With PBEsol (partly with r2SCAN force constants) + T-matrix and Boltzmann transport, we obtain for Al on C's site in 4H-SiC (P63mc) (4H polytype, hexagonal (h) C site, charge +3, 2 unpaired electrons, Al relaxed off the site, like an interstitial beside a vacancy, no free-carrier scattering, averaged over directions) (remark: the same calculation in r2SCAN missed its lab check on dopants that give free carriers; the defect's scattering is probably a little low; leaves out scattering by the defect's spin or reorientation; from a small supercell, whose images affect the defect strongly) a lattice thermal conductivity at 300 K (1e17 defects/cm³) of 421 W/(m K), a lattice thermal conductivity at 300 K (1e18 defects/cm³) of 389 W/(m K), a lattice thermal conductivity at 300 K (1e19 defects/cm³) of 269 W/(m K) and a lattice thermal conductivity at 300 K (1e20 defects/cm³) of 121 W/(m K).